Cu₂BiSbS₄ [P2₁/m] (ε_[010] = -1.2%, uniaxial) was studied in PBE, where its conduction-band effective mass equals 0.48 mₑ.